## rhombohedral AgCuBr2 [R-3m, no. 166]
PBE results
remark: doubtful: it includes the strain energy of another functional's geometry
formation energy: -0.2 eV per atom

## Li3Mg2Bi2 [C2/m]
PBEsol results
formation energy: -0.2 eV per atom

## trigonal Cu2ZnSnO4 [P-3m1, no. 164]
r²SCAN results
remark: doubtful: it includes the strain energy of another functional's geometry
formation energy: -0.9 eV per atom

## rhombohedral TiWNi3Al3 [R3m, no. 160]
PBEsol results
formation energy: -0.3 eV per atom